Formula, Symmetry, System, lab value, Method, Remark, Result
BeNb2O4, Pm, -, -, r²SCAN, -, V/N 10.6 Å³ per atom
Hf2O2(CO3)F2, Amm2, -, -, HSE, -, ε_s 7.4
NaBaH3, R-3c, -, -, G₀W₀@r2SCAN, -, smallest direct energy gap from single-shot GW with r²SCAN orbitals and eigenvalues 4.97 eV; offset of the smallest direct gap above the band gap in G0W0 starting from r2SCAN 0.03 eV
LuTa2B6, P6/mmm, -, -, "r2SCAN, from the optical spectrum", -, plasma frequency of the Drude term 5.89 eV
CdSiTeO6, P312, -, -, HSE, -, V/N 11.4 Å³ per atom
rock-salt sodium bromide, -, -, -, r2SCAN+rVV10, -, magnetization M 0.00 μB/atom
Sr2Be2AsP3, Imm2, temperature: 300, -, Boltzmann equation in PET-OMAD (on a structure that the potential relaxed and DFT didn't), -, "phonon mean free path at 50% cumulative lattice thermal conductivity at room temperature (BTE, machine-learning potential) 11.2 nm"
H2O, I41/amd, -, -, r2SCAN+rVV10, -, magnetization M 0.00 μB/atom
niobium dioxychloride, P21/m, -, -, r²SCAN, -, high-frequency dielectric constant ε_∞ 4.01
orthopyroxene magnesium metagermanate, -, -, -, r²SCAN, -, high-frequency dielectric constant ε_∞ 3.09; min. optical phonon freq. 59 cm-1; maximum zone-center phonon frequency with LO-TO splitting 921 cm-1; inverse effective dielectric constant (1/ε_∞ − 1/ε_0) 0.195
Ni3Ga2Al, P6/mmm, -, -, r²SCAN, -, magnetization M 0.00 μB/atom
SiN2, Pa-3, -, -, time-dependent r2SCAN, -, main EELS peak energy (TDDFT) 28.7 eV
Ba3UO6, R-3, -, -, r²SCAN, -, V/N 20.2 Å³ per atom
2H-cadmium(II) iodide, -, -, -, r²SCAN, -, electron density-of-states effective mass 1.87 mₑ; minimum directional electron effective mass 0.44 mₑ; maximum directional electron effective mass 0.93 mₑ; vertical energy gap from the conduction band edge to the next band up 2.83 eV; hole density-of-states effective mass 5.30 mₑ; hole effective mass in the lightest direction 0.76 mₑ
Cs2S2O5, C2/c, -, "Cs2S2O5 (phase not stated): formation enthalpy = -1521 kJ/mol, or -1.752 eV/atom (298 K)", r2SCAN+rVV10, -, E_form -1.68 eV atom⁻¹
PbGeBr2Cl2, P1, -, -, r2SCAN+rVV10, without LO-TO splitting, highest optical phonon frequency at Γ 252 cm-1
mercury(II) bromide, Cmc21, -, formation enthalpy = -169 kJ/mol (298 K), HSE06+D3, -, E_form -0.54 eV atom⁻¹
LaCoSiH, P4/nmm, -, -, anisotropic Eliashberg theory in PBEsol, -, critical temperature within the anisotropic Migdal–Eliashberg formalism 0.6 K
Li2Co3O6, C2/m, -, -, r2SCAN+U, -, maximum atomic magnetic moment μ_max 1.03 μ_B; net magnetization 0.00 T; energy change from FM to the most stable non-FM ordering -5 meV per magnetic atom
PbGaCl3, R3c, -, -, optB86b-vdW, -, E_form -1.11 eV atom⁻¹
RbBaIrH6, P4/nmm, -, -, r²SCAN, -, V/N 15.7 Å³ per atom
SrB2S4, R-3, -, -, r²SCAN, -, calculated band gap 3.32 eV
Li2Cd3SiAs4, P-42m, -, -, r²SCAN, -, V/N 22.3 Å³ per atom
Mg2Zn3Se5, R3m, -, -, r²SCAN, -, magnetization M 0.00 μB/atom